Calculated properties

SiTi in Cmmm, No. 65, neutral Si on the Ti site, 32-atom cell, Ti-rich growth conditions by PBEsol → formation energy 2.45 eV
HfZr3O8 in I-42m, neutral Hf-on-Zr antisite (site 1 of 2), 24-atom cell, from the pure elements by SevenNet-l3i5 (machine-learned potential) → formation energy -0.55 eV
ordered PbS0.5Se0.5 in R-3m, No. 166, neutral Se on the S site, 28-atom host supercell, chemical potentials taken from the elemental phases by LDA (remark: doubtful: it includes the strain energy of another functional's geometry) → formation energy 0.20 eV
As5Ga3In3P in Pmm2, No. 25, neutral As vacancy (site 1 of 3), 24-atom host supercell, chemical potentials taken from the elemental phases by r2SCAN (remark: doubtful) → formation energy 2.74 eV
MoSe4Te4W3 in Pm, No. 6, neutral Mo on the W site (next to 2 Se, 4 Te and 2 W), 24-atom host supercell, chemical potentials taken from the elemental phases by rVV10 → formation energy -0.48 eV
GaN6Sc4Y in P2/m, No. 10, neutral Sc vacancy (site 2 of 2), 24-atom host supercell, chemical potentials taken from the elemental phases by PBEsol (remark: doubtful: it includes the strain energy of another functional's geometry) → formation energy 10.05 eV
ordered Ge0.75Si0.25 in P3m1, No. 156, neutral Si vacancy (site 2 of 2), 32-atom cell, Ge-rich growth conditions by PET-MAD-S 1.6 (machine-learned potential) → formation energy 2.73 eV
C4HfTa3 in Pm-3m, No. 221, neutral Hf on the Ta site, 32-atom host supercell, chemical potentials taken from the elemental phases by RPBE (remark: doubtful: it includes the strain energy of another functional's geometry) → formation energy -0.79 eV
Br3CsPb in I4/mcm, No. 140, neutral Br vacancy (6-fold site), 30-atom host supercell, chemical potentials taken from the elemental phases by LDA → formation energy 3.38 eV
β-N4Si3, neutral interstitial Li atom, 42-atom cell, N-rich growth conditions by SevenNet-l3i5+D3(BJ) (machine-learned potential) → formation energy -1.24 eV
HfO8TiZr2 in P-42m, No. 111, neutral Zr vacancy, 24-atom host supercell, chemical potentials taken from the elemental phases by PBEsol → formation energy 17.01 eV
As6In7Sb in I-4m2, No. 119, neutral As on the In site (site 4 of 4), 28-atom host supercell, chemical potentials taken from the elemental phases by r2SCAN → formation energy 1.76 eV
ordered Mg0.4Zn0.6S in Cm, No. 8, neutral S vacancy (site 1 of 5), 30-atom host supercell, chemical potentials taken from the elemental phases by MACE-MPA-0 (machine-learned potential) → formation energy 3.90 eV
Ru2CoAl3 in Cmmm, neutral Al vacancy (14-fold site), 24-atom cell, from the pure elements by MACE-MPA-0 (machine-learned potential) → formation energy 3.82 eV
AuLiZn2 in Fm-3m, neutral Au-on-Li antisite, 32-atom cell, from the pure elements by PBE → formation energy 0.81 eV
InN3Y2 in P-3m1, No. 164, neutral Y on the In site, 24-atom host supercell, chemical potentials taken from the elemental phases by MACE-MPA-0+D3(BJ) (machine-learned potential) → formation energy -4.03 eV